First-principles data

At the PBEsol level, zinc-blende SiGe [F-43m] (shear strain of +1.12% between the [110] and [001] directions) shows a mean distance to the nearest neighbour of 2.392 Å, a shortest distance from Si to its first shell of neighbours of 2.392 Å and a longest distance from Si to its first shell of neighbours of 2.404 Å. At the PBEsol level, Sn4SSe2Te [Pmm2] (at the lattice parameters of Pb4SSe2Te) shows a mean distance to the nearest neighbour of 2.908 Å and a mean distance from the Sn site to its 6 nearest neighbours of 3.080 Å. At the PBEsol level, In2PAs [P-4m2] (+1.6% biaxial strain in (110), no Poisson relaxation) shows a mean distance to the nearest neighbour of 2.599 Å, a shortest distance from As to its first shell of neighbours of 2.642 Å and a longest distance from As to its first shell of neighbours of 2.642 Å. According to r2SCAN, RbAgO [I4/mmm] (at the lattice parameters of KAgO) has a mean distance to the nearest neighbour of 2.267 Å and a mean distance from the Rb site to its 4 nearest neighbours of 2.746 Å. At the r2SCAN level, TiWVC2 [R3m] (+3.6% biaxial strain in (0001), no Poisson relaxation) shows a mean distance to the nearest neighbour of 2.126 Å, a shortest distance from W to its first shell of neighbours of 2.100 Å and a longest distance from W to its first shell of neighbours of 2.100 Å. At the PBE level, CsCl-type ruthenium monosilicide [Pm-3m] (uniaxial strain ∥ [110]: -3%, transverse dimensions constant) shows a mean distance to the nearest neighbour of 2.492 Å, a shortest distance from Si to its first shell of neighbours of 2.492 Å and a longest distance from Si to its first shell of neighbours of 2.543 Å. According to PBE, WReO6 [P4/mmm] (on the lattice of WMoO6) has a mean distance to the nearest neighbour of 1.901 Å and a mean distance from the Re site to its 6 nearest neighbours of 1.902 Å. At the PBEsol level, CoPtSi2 [Pmc21] (+2.25% biaxial strain in the (001) plane, other dimensions held) shows a mean distance to the nearest neighbour of 2.323 Å, a shortest distance from Si to its first shell of neighbours of 2.293 Å and a longest distance from Si to its first shell of neighbours of 2.772 Å. At the PBE level, palladium(II) selenide [P4_2/m] (+3% biaxial strain in (001), no Poisson relaxation) shows a mean distance to the nearest neighbour of 2.507 Å, a shortest distance from Pd to its first shell of neighbours of 2.487 Å and a longest distance from Pd to its first shell of neighbours of 2.553 Å. According to PBE, PbBPF10 [P-62m] (at the lattice parameters of BaBPF10) has a mean distance to the nearest neighbour of 1.634 Å and a mean distance from the Pb site to its 9 nearest neighbours of 2.753 Å. According to PBE, lead hafnate [Pm-3m] (at the lattice parameters of PbTiO3) has a mean distance to the nearest neighbour of 2.149 Å and a mean distance from the Hf site to its 6 nearest neighbours of 1.984 Å. According to PBE, LiMn2S4 [I4_1/amd] (at the lattice parameters of LiMn2Se4) has a mean distance to the nearest neighbour of 2.500 Å and a mean distance from the S site to its 4 nearest neighbours of 2.510 Å. According to PBE, CdZn5S4Se2 [P3m1] (uniaxial strain ∥ [1-100]: +1.6%, transverse dimensions constant) has a mean distance to the nearest neighbour of 2.396 Å, a shortest distance from Se to its first shell of neighbours of 2.470 Å and a longest distance from Se to its first shell of neighbours of 2.675 Å. At the PBEsol level, BaTaSbO6 [F-43m] (on the lattice of SrTaSbO6) shows a mean distance to the nearest neighbour of 2.058 Å and a mean distance from the Ba site to its 12 nearest neighbours of 2.785 Å. At the PBEsol level, Mo2CoNi [Pmmm] (at the lattice parameters of Fe2CoNi) shows a mean distance to the nearest neighbour of 2.467 Å and a mean distance from the Mo site to its 12 nearest neighbours of 2.477 Å. According to PBE, NiAgSn2Al2 [P-6m2] (on the lattice of SbAgSn2Al2) has a mean distance to the nearest neighbour of 2.954 Å and a mean distance from the Ni site to its 11 nearest neighbours of 3.153 Å.